Calculated properties

[GGA-PBE] Co2Ir [#139] (remark: not the ground state): mean Fermi velocity = 3.010 10⁵ m/s, spin polarisation near the Fermi level = -11.75 %, largest spin moment on one atom = 1.537 μB, Drude plasma energy (mean over directions) = 6.348 eV, Drude plasma energy (in the basal plane) = 6.596 eV, Drude plasma energy (along c) = 5.821 eV
[LDA] AgTl [P4/mmm], on the lattice of AgCd (remark: doubtful): mean Fermi velocity = 12.39 10⁵ m/s